First-principles data

hexagonal gadolinia [P-3m1, no. 164] by DFT-r2SCAN => mean Bader basin volume (Gd) 14.6 Å³, mean Bader basin volume (O) 13.9 Å³
Y3Pt2Ge4 [C2/m, no. 12] by DFT-r2SCAN => mean interband ε2 from 800 to 2500 nm 32